Computed values

HSE03 predicts that VCr2 (Fd-3m) has a density of electronic states g(E) within roughly 0.4 eV on either side of the Fermi level of 0.866 states/eV per atom and a highest Γ-point phonon frequency of the simulation cell of 469.7 cm^-1.
DFT-r2SCAN predicts that Ti6NbMoGe4 (C2/m, monoclinic) has a density of electronic states g(E) within roughly 0.4 eV on either side of the Fermi level of 0.691 states/eV per atom.
WC gives BaCaPd4Zn4 (Cmmm) a density of electronic states g(E) within roughly 0.4 eV on either side of the Fermi level of 0.381 states/eV per atom.
optB88-vdW predicts that Nb4Rh4SbAs3 (P-43m, cubic) has a density of electronic states g(E) within roughly 0.4 eV on either side of the Fermi level of 1.039 states/eV per atom.
PBEsol+SOC predicts that ScVO3 (R3c) has a density of electronic states g(E) within roughly 0.4 eV on either side of the Fermi level of 0.492 states/eV per atom, a largest atomic spin magnetic moment of 1.783 Bohr magnetons and a largest magnitude of the atomic orbital moment μ_L of 0.043 Bohr magnetons.
rSCAN gives Ni8Al3C (P422, tetragonal) a density of electronic states g(E) within roughly 0.4 eV on either side of the Fermi level of 0.636 states/eV per atom.
rev-vdW-DF2 predicts that La4Pt2Cu5Ag (Fmm2) has a density of electronic states g(E) within roughly 0.4 eV on either side of the Fermi level of 0.644 states/eV per atom.
r²SCAN+rVV10 gives NiSe2 (P-3m1) a density of electronic states g(E) within roughly 0.4 eV on either side of the Fermi level of 0.446 states/eV per atom and a highest Γ-point phonon frequency of the simulation cell of 276.3 cm^-1.
rVV10 gives W2TiMoTe8 (P3m1, trigonal) a density of electronic states g(E) within roughly 0.4 eV on either side of the Fermi level of 0.314 states/eV per atom, a polycrystalline shear modulus in the Voigt-Reuss-Hill approximation of 22.21 GPa, an E_VRH of 55.75 GPa, a second-order elastic constant C11 of 97.53 GPa, a second-order elastic constant C12 of 30.57 GPa and a second-order elastic constant C13 of 16.28 GPa.
DFT-PBEsol predicts that Fe6BSi2 (P-62m, hexagonal) has a density of electronic states g(E) within roughly 0.4 eV on either side of the Fermi level of 0.705 states/eV per atom, a spin polarization near E_F of -39.54 %, a polycrystalline shear modulus in the Voigt-Reuss-Hill approximation of 99.91 GPa, an E_VRH of 260.6 GPa, a second-order elastic constant C11 of 356.0 GPa and a second-order elastic constant C12 of 185.0 GPa.
PBEsol+D3(BJ) predicts that Sn5GeSi3C3 (Cm, monoclinic) has a density of electronic states g(E) within roughly 0.4 eV on either side of the Fermi level of 0.123 states/eV per atom.
optPBE-vdW predicts that TiMo3S5Se3 (P3m1, trigonal) has a density of electronic states g(E) within roughly 0.4 eV on either side of the Fermi level of 0.524 states/eV per atom.
DFT-PBEsol gives Ba2Ti3MnAs4O2 (Fmmm) a density of electronic states g(E) within roughly 0.4 eV on either side of the Fermi level of 0.530 states/eV per atom, a spin polarization near E_F of -7.63 %, a polycrystalline shear modulus in the Voigt-Reuss-Hill approximation of 41.78 GPa, an E_VRH of 106.3 GPa, a highest Γ-point phonon frequency of the simulation cell of 563.9 cm^-1 and a largest atomic spin magnetic moment of 2.794 Bohr magnetons.
DFT-HSE06 predicts that Zr2Fe (I4/mcm) has a density of electronic states g(E) within roughly 0.4 eV on either side of the Fermi level of 0.681 states/eV per atom and a highest Γ-point phonon frequency of the simulation cell of 268.1 cm^-1.
DFT-r2SCAN predicts that Cd3Sn3Se2Te4 (C2/m, monoclinic) has a density of electronic states g(E) within roughly 0.4 eV on either side of the Fermi level of 0.158 states/eV per atom.
HSE03 gives BaIn2 (Imma, orthorhombic) (remark: doubtful: the average over energy may be far from the value at the Fermi level itself, and can even change the other way) a density of electronic states g(E) within roughly 0.4 eV on either side of the Fermi level of 0.253 states/eV per atom.
DFT-PBEsol gives Ta10MoW (C2/m, monoclinic) (+1.5% biaxial strain parallel to (001)) a density of electronic states g(E) within roughly 0.4 eV on either side of the Fermi level of 1.139 states/eV per atom, an elastic strain energy of 6.656 meV atom⁻¹ and a half-trace of the in-plane stress tensor (compression negative) of 3.750 GPa.
DFT-r2SCAN gives MnAgAu2S4 (I-42m, tetragonal) a density of electronic states g(E) within roughly 0.4 eV on either side of the Fermi level of 0.563 states/eV per atom, a spin polarization near E_F of 40.97 %, a highest Γ-point phonon frequency of the simulation cell of 344.5 cm^-1 and a largest atomic spin magnetic moment of 3.300 Bohr magnetons.
PBEsol+D3(BJ) gives CuO (P3_221, trigonal) a density of electronic states g(E) within roughly 0.4 eV on either side of the Fermi level of 0.671 states/eV per atom.
DFT-r2SCAN gives A15 Mo3Ge a density of electronic states g(E) within roughly 0.4 eV on either side of the Fermi level of 0.484 states/eV per atom, a polycrystalline shear modulus in the Voigt-Reuss-Hill approximation of 127.7 GPa, an E_VRH of 327.8 GPa, a second-order elastic constant C11 of 462.2 GPa, a second-order elastic constant C12 of 148.2 GPa and a second-order elastic constant C44 of 111.1 GPa.
DFT (LDA) gives LaZnSi (P-6m2, hexagonal) a density of electronic states g(E) within roughly 0.4 eV on either side of the Fermi level of 0.676 states/eV per atom.
r²SCAN+SOC gives Cd5AuAg2 (Immm, orthorhombic) a density of electronic states g(E) within roughly 0.4 eV on either side of the Fermi level of 0.245 states/eV per atom.
HSE12s gives Sr2AgAuPSb (Cm, monoclinic) (remark: doubtful) a density of electronic states g(E) within roughly 0.4 eV on either side of the Fermi level of 0.049 states/eV per atom.
DFT-r2SCAN predicts that La6Te4SO (C2/m) (at 2 GPa) has a density of electronic states g(E) within roughly 0.4 eV on either side of the Fermi level of 0.552 states/eV per atom.
DFT-r2SCAN predicts that Ti2VRh9 (P-3m1, trigonal) has a density of electronic states g(E) within roughly 0.4 eV on either side of the Fermi level of 0.751 states/eV per atom, a highest Γ-point phonon frequency of the simulation cell of 267.9 cm^-1 and an energy relative to the composition-weighted average of TiRh3 and VRh3 in their Pm-3m forms of -6.723 meV atom⁻¹.
DFT (LDA) gives rock-salt InN (Fm-3m) a density of electronic states g(E) within roughly 0.4 eV on either side of the Fermi level of 0.164 states/eV per atom.
DFT-r2SCAN gives Ti2VC3 (P4/mmm, tetragonal) a density of electronic states g(E) within roughly 0.4 eV on either side of the Fermi level of 0.330 states/eV per atom.
rev-vdW-DF2 predicts that MnPb2 (I4/mcm, tetragonal) (in the unit cell of MnSn2) has a density of electronic states g(E) within roughly 0.4 eV on either side of the Fermi level of 0.664 states/eV per atom, a spin polarization near E_F of -19.22 % and a largest atomic spin magnetic moment of 2.388 Bohr magnetons.
DFT-HSE06 gives Ta2Ru3VN6 (P-6m2, hexagonal) (in the unit cell of Ta2Nb3VN6) a density of electronic states g(E) within roughly 0.4 eV on either side of the Fermi level of 0.551 states/eV per atom.
GAM gives In4NSb2As (Pm, monoclinic) a density of electronic states g(E) within roughly 0.4 eV on either side of the Fermi level of 0.148 states/eV per atom and an energy relative to the composition-weighted average of In4NSb3 and In4NAs3 in their Pmm2 forms of 3.107 meV atom⁻¹.
optB88-vdW gives LaRh2NiB (P4/mmm, tetragonal) a density of electronic states g(E) within roughly 0.4 eV on either side of the Fermi level of 0.268 states/eV per atom.
DFT (LDA) predicts that Re4S5Se3 (Cm, monoclinic) (remark: doubtful: the cells may differ in a second way, such as a distortion that only some of them made, so their differences needn't come from the stated change) has a density of electronic states g(E) within roughly 0.4 eV on either side of the Fermi level of 0.305 states/eV per atom.